First-principles data

Crystal; System; Theory; Remark; Harmonic ΔG_ads at 200 °C, 10 Pa [eV]; Harmonic ΔG_ads at 300 °C, 10 Pa [eV]; Harmonic ΔG_ads at 400 °C, 10 Pa [eV]
MoOF2 adsorbed on Mo(110); -; rev-vdW-DF2; "this method missed its lab check on binding energies; some starts fell apart, so it may be short-lived"; -3.01; -2.73; -2.44
surface-bound C2H2 on aluminum-terminated Al3Ti(110); -; r²SCAN+rVV10//rev-vdW-DF2; the same calculation in rev-vdW-DF2 missed its lab check on binding energies; -1.16; -0.90; -0.65
HMe-amd adsorbed on Ni-terminated δ-Ni2Si(100) (axes b < a < c); HMe-amd: N,N'-dimethylacetamidine; rev-vdW-DF2; this method missed its lab check on binding energies; -0.51; -0.21; 0.08
SiF3CH3 adsorbed on Si-terminated Mo3Si(110); -; optB88-vdW//rev-vdW-DF2; the same calculation in rev-vdW-DF2 missed its lab check on binding energies; 0.73; 0.96; 1.18
cyclo[CH2CH2CH2CH2CHCH] adsorbed on Si-terminated hexagonal MoSi2(10-11); -; r²SCAN+rVV10//rev-vdW-DF2; the same calculation in rev-vdW-DF2 missed its lab check on binding energies; -0.24; 0.04; 0.31
surface-bound SiH3CH3 on silicon-terminated tetragonal WSi2(112); -; r²SCAN+rVV10//rev-vdW-DF2; the same calculation in rev-vdW-DF2 missed its lab check on binding energies; 0.72; 0.92; 1.12
adsorbed cyclo-CH2CH2CH2CHCH on the (10-11) surface of ruthenium; -; optB88-vdW//rev-vdW-DF2; the same calculation in rev-vdW-DF2 missed its lab check on binding energies; -0.40; -0.12; 0.15
CH2CHCHCH2 on the (211) surface of iridium; -; r²SCAN+rVV10//rev-vdW-DF2; the same calculation in rev-vdW-DF2 missed its lab check on binding energies; -2.43; -2.14; -1.86
surface-bound RuH2(PF3)4 on aluminum-terminated RuAl(100); -; rev-vdW-DF2; "this method missed its lab check on binding energies; some starts fell apart, so it may be short-lived"; 0.74; 1.02; 1.30
AlH2(hfac) on Rh(111); hfac: hexafluoroacetylacetonate; r²SCAN+rVV10//rev-vdW-DF2; "the same calculation in rev-vdW-DF2 missed its lab check on binding energies; some starts fell apart, so it may be short-lived; the slab's lower magnetic state isn't used"; -2.44; -2.12; -1.81
HCl on the Si-terminated C49-TiSi2(021) surface (a < c < b); -; optB88-vdW//rev-vdW-DF2; the same calculation in rev-vdW-DF2 missed its lab check on binding energies; 0.70; 0.89; 1.09
HI on the (110) surface of tungsten; -; rev-vdW-DF2; this method missed its lab check on binding energies; 0.25; 0.48; 0.70
bromine adatom on the silicon-terminated Mo5Si3(110) surface; -; r²SCAN+rVV10//rev-vdW-DF2; the same calculation in rev-vdW-DF2 missed its lab check on binding energies; -2.55; -2.35; -2.14
SiBr2 adsorbed on Si-terminated ZrSi2(021) (axes c < a < b); -; r²SCAN+rVV10//rev-vdW-DF2; "the same calculation in rev-vdW-DF2 missed its lab check on binding energies; some starts fell apart, so it may be short-lived"; -1.44; -1.18; -0.92
Ni(iPr-dad)2 adsorbed on Ni(111); iPr-dad: 1,4-diisopropyl-1,4-diazabutadiene; optB88-vdW//rev-vdW-DF2; the same calculation in rev-vdW-DF2 missed its lab check on binding energies; -0.71; -0.37; -0.04
AlHF2 adsorbed on the Al/Rh termination of RhAl(110); -; r²SCAN+rVV10//rev-vdW-DF2; the same calculation in rev-vdW-DF2 missed its lab check on binding energies; -1.75; -1.50; -1.24
CH3CCC(CH3)O adsorbed on the Co/Si termination of CoSi2(110); -; rev-vdW-DF2; this method missed its lab check on binding energies; -1.52; -1.20; -0.88
PH3 adsorbed on Cu(111); -; optB88-vdW//rev-vdW-DF2; the same calculation in rev-vdW-DF2 missed its lab check on binding energies; 0.31; 0.52; 0.73
CH3C(CH2)CH3 adsorbed on Al/Ni-terminated NiAl(110); -; optB88-vdW//rev-vdW-DF2; the same calculation in rev-vdW-DF2 missed its lab check on binding energies; 0.58; 0.81; 1.03
surface-bound AlBrI2 on aluminum-terminated Al3Ta(110); -; optB88-vdW//rev-vdW-DF2; the same calculation in rev-vdW-DF2 missed its lab check on binding energies; -1.17; -0.90; -0.62
surface-bound NbI4 on silicon-terminated NbSi2(10-12); -; optB88-vdW//rev-vdW-DF2; "the same calculation in rev-vdW-DF2 missed its lab check on binding energies; the surface itself rearranges"; -2.42; -2.13; -1.83
CH2CHCCH adsorbed on the Al/Ir termination of IrAl(110); -; r²SCAN+rVV10//rev-vdW-DF2; the same calculation in rev-vdW-DF2 missed its lab check on binding energies; -1.85; -1.54; -1.23
AlH2(N(CH3)2) adsorbed on Al/Sc-terminated Al3Sc(111); -; rev-vdW-DF2; this method missed its lab check on binding energies; -0.65; -0.37; -0.10